Calculated properties

Task: estimate the DFT (PBE) result for Al3P2As (P3m1).
Answer: lowest Γ-point phonon frequency excluding acoustic modes (imaginary reported as negative) 78.50 1/cm

Q: What does DFT (PBE) give for ordered Ga0.5Al0.5Bi (P-4m2) (shear strain of +3% between the [100] and [001] directions)?
A: The lowest Γ-point phonon frequency excluding acoustic modes (imaginary reported as negative) is 35.22 1/cm.

Task: estimate the DFT (PBE) result for wurtzite GaAs (P63mc).
Answer: lowest Γ-point phonon frequency excluding acoustic modes (imaginary reported as negative) 56.13 1/cm

Task: estimate the PET-OMat-S (machine-learned potential) result for ZrSiC2 (P3m1).
Answer: lowest Γ-point phonon frequency excluding acoustic modes (imaginary reported as negative) 20.66 1/cm

Task: estimate the DFT (PBE) result for ordered Cd0.5Zn0.5Te (P3m1).
Answer: lowest Γ-point phonon frequency excluding acoustic modes (imaginary reported as negative) 32.98 1/cm

Task: estimate the DFT (PBE) result for ordered Sn0.25Ge0.125Si0.625 (Pmm2).
Answer: lowest Γ-point phonon frequency excluding acoustic modes (imaginary reported as negative) 61.91 1/cm

Q: What does MACE-MPA-0 (machine-learned potential) give for Ta2ScLaSe8 (Cm)?
A: The lowest Γ-point phonon frequency excluding acoustic modes (imaginary reported as negative) is 27.62 1/cm.

Task: estimate the MACE-MPA-0 (machine-learned potential) result for GaIn3Cd2O8 (R-3m).
Answer: lowest Γ-point phonon frequency excluding acoustic modes (imaginary reported as negative) 82.59 1/cm